| Compound | Symmetry | System | Method | Result |
|---|---|---|---|---|
| Zn<sub>5</sub>NiO<sub>6</sub> | P3m1 | under biaxial strain of +2% in the (0001) plane, other dimensions fixed | rigid-ion Morse (force field) | strain energy per atom 9.559 meV atom⁻¹; mean in-plane stress (negative in compression) 6.256 GPa |
| LaYV2O6 | Pmn21 | +4.5% shear strain between [001] and [100] | SevenNet-0 (machine-learned potential) | strain energy per atom 3.631 meV atom⁻¹; shear stress τ 2.152 GPa |
| arsenic telluride | C2/m | +1.6% strain applied along the [100] axis | PBE+D3(BJ) | strain energy per atom 1.002 meV atom⁻¹; stress along the uniaxial loading direction (positive for tension) 0.705 GPa |
| ZrTiSi4 | Amm2 | +1.2% biaxial strain in the (001) plane | SevenNet-0 (machine-learned potential) | strain energy per atom 2.995 meV atom⁻¹; mean in-plane stress (negative in compression) 2.498 GPa |
| Sn<sub>2</sub>ZnNa<sub>6</sub> | C2/m | under biaxial strain of -0.8% in the (010) plane | r2SCAN | strain energy per atom 0.918 meV atom⁻¹; mean in-plane stress (negative in compression) -0.273 GPa |
| Cu<sub>4</sub>PtCo<sub>2</sub> | R3m | under biaxial strain of -2.4% in the (0001) plane | MACE-MPA-0 (machine-learned potential) | strain energy per atom 16.90 meV atom⁻¹; mean in-plane stress (negative in compression) -9.595 GPa |
| LaNi4Cu | P-6m2 | +1.5% uniaxial strain along [0001], other dimensions held | CHGNet 0.3.0 (machine-learned potential) | strain energy per atom 1.753 meV atom⁻¹; stress along the uniaxial loading direction (positive for tension) 2.507 GPa |
| Cu2FeSnSe4 | I-42m | +1% biaxial strain in the (001) plane | SevenNet-l3i5 (machine-learned potential) | strain energy per atom 0.849 meV atom⁻¹; mean in-plane stress (negative in compression) 0.576 GPa |
| cubic BaTiO3 | Pm-3m | +0.5% uniaxial strain along [110] | PBEsol | strain energy per atom 0.228 meV atom⁻¹; stress along the uniaxial loading direction (positive for tension) 1.454 GPa |
| TiGeSiO6 | P2 | -1.2% uniaxial strain along [001] | rigid-ion Morse (force field) | strain energy per atom 0.652 meV atom⁻¹; stress along the uniaxial loading direction (positive for tension) -1.040 GPa |
| HfNbTi2O8 | Cm | +1.6% biaxial strain in the (100) plane | SevenNet-l3i5 (machine-learned potential) | strain energy per atom 4.728 meV atom⁻¹; mean in-plane stress (negative in compression) 3.549 GPa |
| high quartz (silica) | - | under biaxial strain of +2% in the (10-10) plane | MACE-MPA-0 (machine-learned potential) | strain energy per atom 7.475 meV atom⁻¹; mean in-plane stress (negative in compression) 4.264 GPa |
| HfSc<sub>2</sub>O<sub>5</sub> | Cmc2<sub>1</sub> | under uniaxial strain of -3.6% in the [100] direction, other dimensions fixed | MACE-MPA-0 (machine-learned potential) | strain energy per atom 13.92 meV atom⁻¹; stress along the uniaxial loading direction (positive for tension) -9.177 GPa |
| PtS | P42/mmc | -2% biaxial strain in the (001) plane | SevenNet-0 (machine-learned potential) | strain energy per atom 5.107 meV atom⁻¹; mean in-plane stress (negative in compression) -2.112 GPa |
| Sb<sub>2</sub>SeTe<sub>2</sub> | R3m | under biaxial strain of -0.8% in the (0001) plane | PBE+D3(BJ) | strain energy per atom 0.945 meV atom⁻¹; mean in-plane stress (negative in compression) -0.623 GPa |
| 2H-silicon carbide | P6<sub>3</sub>mc | under biaxial strain of +1% in the (0001) plane | PBEsol | strain energy per atom 3.753 meV atom⁻¹; mean in-plane stress (negative in compression) 5.774 GPa |